At the r2SCAN+rVV10 level, In2BrCl2 [P4/mmm] shows a shear modulus of elasticity of 10 GPa and an elastic modulus of 27 GPa. At the r2SCAN+rVV10 level, ilmenite-type TiSnO3 [R-3] shows a shear modulus of elasticity of 30 GPa and an elastic modulus of 73 GPa. At the r2SCAN+rVV10 level, K2HgCl4 [Cmmm] shows a shear modulus of elasticity of 8 GPa and an elastic modulus of 20 GPa. At the r²SCAN level, RbK3Hg4Sb4Te10Se2 [Pm] shows a shear modulus of elasticity of 6 GPa and an elastic modulus of 15 GPa. At the r²SCAN level, ScTi4C4O [I4/m] shows a shear modulus of elasticity of 187 GPa and an elastic modulus of 444 GPa. According to r²SCAN, Cs2KSc(BO3)2 [P21] has a shear modulus of elasticity of 12 GPa and an elastic modulus of 33 GPa. According to r²SCAN, 1T-PdS2 [P-3m1] has a shear modulus of elasticity of 19 GPa and an elastic modulus of 48 GPa. According to r²SCAN, Sr3Ir2O8 [P-6] has a shear modulus of elasticity of 55 GPa and an elastic modulus of 141 GPa. At the r²SCAN level, Li2HfWN4 [Pc] shows a shear modulus of elasticity of 55 GPa and an elastic modulus of 139 GPa. According to r2SCAN+U, Bi3Ni2TaO9 [P3c1] has a shear modulus of elasticity of 41 GPa and an elastic modulus of 109 GPa. At the r²SCAN level, Cs8SnSb4 [Fd-3m] shows a shear modulus of elasticity of 6 GPa and an elastic modulus of 14 GPa. According to r²SCAN, LaNiSb [F-43m] has a shear modulus of elasticity of 37 GPa and an elastic modulus of 96 GPa.